DFT results

DFT-LDA run on MgHg5S2Te4 in P3m1, +1.2% equibiaxial strain in (0001) finished: elastic strain energy = 2.099 meV/atom, avg. in-plane stress (+ = tension) = 0.958 GPa
SevenNet-0 (machine-learned potential) run on BaMnOsO6 in P312, -4.5% biaxial strain in the (0001) plane, other dimensions held finished: elastic strain energy = 43.36 meV/atom, avg. in-plane stress (+ = tension) = -10.91 GPa
SevenNet-l3i5 (machine-learned potential) run on Ti2AlC MAX phase, uniaxial [0001] strain of +2%, laterally clamped finished: elastic strain energy = 4.263 meV/atom, uniaxial stress σ (positive in tension) = 4.734 GPa
mBEEF run on Ti-Ta-Fe-Co compound TiTaFeCo in F-43m, -3% equibiaxial strain in (001) (remark: doubtful) finished: elastic strain energy = 27.49 meV/atom, avg. in-plane stress (+ = tension) = -10.25 GPa
r2SCAN+rVV10 run on rhombohedral graphite (C), [11-20] axis strained uniaxially by -0.75% finished: elastic strain energy = 1.728 meV/atom, uniaxial stress σ (positive in tension) = -8.184 GPa
PET-OMat-S (machine-learned potential) run on BaIrSiO6 in P312, +4.5% shear deformation between [0001] and [11-20] finished: elastic strain energy = 2.681 meV/atom, shearing stress = 1.318 GPa
MACE-MPA-0 (machine-learned potential) run on double perovskite Ba2FeMoO6 in Fm-3m, -2.4% biaxial strain in the (110) plane finished: elastic strain energy = 12.05 meV/atom, avg. in-plane stress (+ = tension) = -6.061 GPa
SevenNet-l3i5 (machine-learned potential) run on MgGaSiN3 in Cc, +2% equibiaxial strain in (001) finished: elastic strain energy = 9.926 meV/atom, avg. in-plane stress (+ = tension) = 6.891 GPa
MEAM (force field) run on Mn-Fe-Ni compound Mn2Fe3Ni2 in I4mm, -3% equibiaxial strain in (110) finished: elastic strain energy = 10.80 meV/atom, avg. in-plane stress (+ = tension) = -5.364 GPa
SCAN run on wurtzite InN, +1.5% equibiaxial strain in (0001) finished: elastic strain energy = 4.352 meV/atom, avg. in-plane stress (+ = tension) = 3.557 GPa
SevenNet-0 (machine-learned potential) run on Ge3Si2C in P3m1, +4.5% shear deformation between [11-20] and [0001] (remark: doubtful: it relaxed to a cell whose proportions differ from the given one's by over 8%) finished: elastic strain energy = 3.176 meV/atom, shearing stress = 1.282 GPa
DFT (PBEsol) run on Cd4HgS4Te in Cm, -1.6% equibiaxial strain in (001) finished: elastic strain energy = 2.852 meV/atom, avg. in-plane stress (+ = tension) = -0.984 GPa